DFT results

When neutral V_O in barium tetragermanate-type BaSi4O9 (P321) (Wyck. 3f, frac. coords [0.53, 0, 0.5], O-rich regime) is calculated with r²SCAN, the defect formation energy is 5.96 eV.